Compound & Symmetry & Theory & Total (electronic + ionic) dielectric constant \\
\hline
Be4Cd3Se8Zn & No. 1 & DFT (r2SCAN) & 9 \\